Rh$_7$Co (Fm$\bar{3}$m, No. 225)
functional: HSE06
remark: not the ground state; without LO-TO splitting
highest zone-center phonon frequency: 252 cm⁻¹

CdPbSeTe (P4/nmm, No. 129), at a pressure of 2 GPa
functional: r2SCAN
onset of strong absorption (10 per μm): 1.513 eV
refractive index at 193 nm: 1.334
extinction coefficient at 193 nm: 1.718

Cs$_5$AuO$_2$Te (P4/mmm, No. 123), under uniaxial strain of +1.5% in the [001] direction, other dimensions fixed
functional: SCAN+rVV10
mean electron effective mass: 1.02 electron masses

Ga5N2PAs2 (R3m)
functional: PET-MAD-S 1.6 (machine-learned potential)
elastic constant C44: 48.87 GPa
Poisson's ratio (Hill average): 0.270
Vickers hardness (empirical estimate): 7.785 GPa
longitudinal speed of sound in a polycrystal: 5.544 km/s
transverse speed of sound in a polycrystal: 3.112 km/s
elastic Debye temperature: 398.0 K

Ga$_8$N$_4$As$_3$Sb (P3m1, No. 156)
functional: PET-OMAD-S (machine-learned potential)
shear modulus (Hill average): 29.73 GPa
Young's modulus (Hill average): 79.92 GPa
elastic constant C11: 112.4 GPa
elastic constant C12: 62.65 GPa
elastic constant C13: 65.71 GPa
elastic constant C33: 169.7 GPa

Fe2CoPt3 (P2/m)
functional: HSE06
net magnetic moment: 1.7 μB per atom

Ga$_5$N$_4$P (I$\bar{4}$m2, No. 119), under biaxial strain of +0.5% in the (001) plane
functional: GFN1-xTB (tight binding)
energy relative to the unstrained cell: 0.281 meV/atom
mean in-plane stress, positive in tension: 0.682 GPa

Pb$_3$SnTe$_4$ (Cmmm, No. 65)
functional: GFN1-xTB (tight binding)
volume: 29 Å³ per atom